Task: estimate the DFT (r2SCAN) result for the point defect Zn_Pd (site 3 of 3) in orthorhombic PtPd5GeSi2 [Amm2] (sublattice concentration 1/20).
Answer: density of states N(E) averaged over approximately EF ± 0.4 eV 0.176 states/eV per atom

Task: estimate the r²SCAN+rVV10 result for the neutral point defect Vac_S (site 4 of 4) in monoclinic TaSn3S8 [P2/m] (24-site supercell).
Answer: density of states N(E) averaged over approximately EF ± 0.4 eV 0.241 states/eV per atom